Computed values

Sn$_4$PdK$_4$ (space group I-4) by r2SCAN => volume 43.1 Å^3/atom
EuNi4B (space group P6/mmm) by PBE => maximum local moment m$_{max}$ 6.53 μ_B, saturation magnetisation μ_0M_s 1.00 T, magnitude of the spin polarization at the Fermi level 67 %, E(lowest non-FM order) − E(FM) 6 meV per magnetic atom
Nb$_3$LaO$_6$ (space group Immm) by a learned potential, which relaxed it where DFT didn't => volume from machine-learning force field relaxation without DFT refinement 12.61 Å^3/atom, formation energy (MLIP relaxation, no DFT) -2.864 eV atom⁻¹, energy above hull after MLIP-only relaxation 94 meV/atom
Li2Rh4ZnGa (space group R-3m) by r2SCAN => volume 12.8 Å^3/atom
BiKSCl$_2$ (space group P2$_1$/m) by r2SCAN => magnetization M 0.00 μB/atom
GaPtRhFe (space group I-4m2) by r2SCAN => volume 13.9 Å^3/atom
Sn$_2$Ni$_2$Ba (space group P4/nmm), spin-paired calculation by r2SCAN => enthalpy of formation -0.36 eV atom⁻¹
Tl2Pt3Se2S2 (space group P2/m) by r2SCAN+rVV10 => enthalpy of formation -0.43 eV atom⁻¹
HgO2 (space group Pbca) by r2SCAN+rVV10 => computed E$_{gap}$ 0.61 eV
BaThF6 (space group C2) by r2SCAN => enthalpy of formation -4.39 eV atom⁻¹
Mn$_4$CsAsSe$_3$ (space group Amm2) by r2SCAN+rVV10 => volumetric mass density 4.23 g/cm³, energy relative to competing phases 35 meV/atom, atomisation energy per atom 3.77 eV atom⁻¹
HfMnFeIn (space group F-43m) by r2SCAN => enthalpy of formation -0.06 eV atom⁻¹